Simulation summary

[r²SCAN+U+rVV10] Cl6 Cr1 In1 Tl2 (R-3): average QTAIM charge of Tl = 0.77 e, average QTAIM charge of In = 0.86 e, average QTAIM charge of Cr = 1.64 e, average QTAIM charge of Cl = -0.67 e
[r²SCAN+rVV10] Sc1 Se4 Te1 (C2/m): average QTAIM charge of Sc = 1.77 e, average QTAIM charge of Te = 0.91 e, average QTAIM charge of Se = -0.67 e
[r²SCAN] B5 Ir2 Rh1 W2 (Imm2): average QTAIM charge of W = 1.21 e, average QTAIM charge of Rh = -0.43 e, average QTAIM charge of Ir = -0.49 e, average QTAIM charge of B = -0.20 e
[r²SCAN] Au3 Ba2 Ga5 (Ibam): average QTAIM charge of Ba = 1.29 e, average QTAIM charge of Au = -1.03 e, average QTAIM charge of Ga = 0.10 e
[r²SCAN+rVV10] Ru1 S1 (P4/nmm): average QTAIM charge of Ru = 0.42 e, average QTAIM charge of S = -0.42 e
[r²SCAN+rVV10] Au1 Br6 K2 Sb1 (P1): average QTAIM charge of K = 0.86 e, average QTAIM charge of Au = 0.17 e, average QTAIM charge of Sb = 1.40 e, average QTAIM charge of Br = -0.55 e
[r²SCAN] Cr3 Se6 Sn2 (C2/m): average QTAIM charge of Cr = 1.20 e, average QTAIM charge of Sn = 0.98 e, average QTAIM charge of Se = -0.93 e
[r²SCAN] B1 Pd2 Y1 (P6_222): average QTAIM charge of Y = 1.80 e, average QTAIM charge of Pd = -0.85 e, average QTAIM charge of B = -0.10 e
[r²SCAN] Al4 Ru1 Sc1 (Pmma): average QTAIM charge of Sc = 1.50 e, average QTAIM charge of Ru = -4.94 e, average QTAIM charge of Al = 0.86 e
[r²SCAN] Ni9 Sc1 Zr2 (P4/mmm): average QTAIM charge of Sc = 1.51 e, average QTAIM charge of Zr = 1.56 e, average QTAIM charge of Ni = -0.51 e
[r²SCAN+rVV10] Cl5 Rb1 (Cm): average QTAIM charge of Rb = 0.88 e, average QTAIM charge of Cl = -0.18 e
[r²SCAN] Mn1 Se2 Zr6 (P-62m): average QTAIM charge of Zr = 0.83 e, average QTAIM charge of Mn = -1.74 e, average QTAIM charge of Se = -1.63 e
[r²SCAN] Ce1 Pd1 Sn1 (P-62m): average QTAIM charge of Ce = 1.42 e, average QTAIM charge of Pd = -1.12 e, average QTAIM charge of Sn = -0.30 e
[r²SCAN+U] Ac3 Li1 Mn2 O9 (P-3m1): average QTAIM charge of Li = 0.90 e, average QTAIM charge of Mn = 1.96 e, average QTAIM charge of Ac = 2.29 e, average QTAIM charge of O = -1.30 e
[r²SCAN+rVV10] HgPu(SO4)2 (C2/m): average QTAIM charge of Hg = 0.32 e, average QTAIM charge of Pu = 2.59 e, average QTAIM charge of S = 4.11 e, average QTAIM charge of O = -1.39 e
[r²SCAN] Ga2 O9 Sr3 Ta1 (P-3m1): average QTAIM charge of Sr = 1.64 e, average QTAIM charge of Ga = 2.03 e, average QTAIM charge of Ta = 2.98 e, average QTAIM charge of O = -1.33 e
[r²SCAN+U] Fe2 O9 Sr3 Tc1 (C2/m): average QTAIM charge of Sr = 1.63 e, average QTAIM charge of Fe = 1.90 e, average QTAIM charge of Tc = 2.53 e, average QTAIM charge of O = -1.25 e
[r²SCAN+rVV10] Bi1 Hg1 Rb1 Sr1 (F-43m): average QTAIM charge of Rb = 0.67 e, average QTAIM charge of Sr = 1.39 e, average QTAIM charge of Hg = -0.50 e, average QTAIM charge of Bi = -1.56 e
[r²SCAN] C1 Co2 Si1 Th1 (Cmcm): average QTAIM charge of Th = 1.97 e, average QTAIM charge of Co = -0.14 e, average QTAIM charge of Si = -0.30 e, average QTAIM charge of C = -1.40 e
[r²SCAN] Mg3 Pt4 Si2 (C2/m): average QTAIM charge of Mg = 1.64 e, average QTAIM charge of Pt = -1.82 e, average QTAIM charge of Si = 1.18 e
[r²SCAN+rVV10] Bi2 Ge2 La5 (Cmce): average QTAIM charge of La = 1.37 e, average QTAIM charge of Ge = -1.82 e, average QTAIM charge of Bi = -1.61 e
[r²SCAN] ZrPd6Ag (P4/mmm): average QTAIM charge of Zr = 1.84 e, average QTAIM charge of Pd = -0.33 e, average QTAIM charge of Ag = 0.13 e
[r²SCAN] ZnScGaO4 (R3m): average QTAIM charge of Zn = 1.31 e, average QTAIM charge of Sc = 2.12 e, average QTAIM charge of Ga = 1.99 e, average QTAIM charge of O = -1.35 e
[r²SCAN] Ag1 Pt2 Zr1 (P4/mmm): average QTAIM charge of Zr = 1.92 e, average QTAIM charge of Pt = -0.98 e, average QTAIM charge of Ag = 0.04 e
[r²SCAN] In2 Li1 Pd1 (Fm-3m): average QTAIM charge of Li = 0.86 e, average QTAIM charge of Pd = -1.00 e, average QTAIM charge of In = 0.07 e
[r²SCAN+U+rVV10] Br6 Ca1 Cs2 Mn1 (P-3m1): average QTAIM charge of Cs = 0.87 e, average QTAIM charge of Ca = 1.52 e, average QTAIM charge of Mn = 1.33 e, average QTAIM charge of Br = -0.77 e
[r²SCAN] Ac4 Li1 O8 Pt1 (Cmmm): average QTAIM charge of Li = 0.91 e, average QTAIM charge of Pt = 0.93 e, average QTAIM charge of Ac = 2.23 e, average QTAIM charge of O = -1.35 e
[r²SCAN] Co5 Ni5 Y2 (Pmmm): average QTAIM charge of Y = 1.71 e, average QTAIM charge of Co = -0.21 e, average QTAIM charge of Ni = -0.48 e
[r²SCAN] Cs1 F6 Ga1 Tl2 (R-3m): average QTAIM charge of Cs = 0.93 e, average QTAIM charge of Tl = 0.86 e, average QTAIM charge of Ga = 2.18 e, average QTAIM charge of F = -0.80 e
[r²SCAN+rVV10] Ba2 K1 Pa1 S5 (Immm): average QTAIM charge of K = 0.88 e, average QTAIM charge of Ba = 1.49 e, average QTAIM charge of Pa = 2.33 e, average QTAIM charge of S = -1.24 e
[r²SCAN+rVV10] As1 Fr1 Li2 (Pmmn): average QTAIM charge of Fr = 0.65 e, average QTAIM charge of Li = 0.85 e, average QTAIM charge of As = -2.35 e
[r²SCAN] Co2 Ni1 W1 (I4/mmm): average QTAIM charge of W = 0.69 e, average QTAIM charge of Co = -0.20 e, average QTAIM charge of Ni = -0.29 e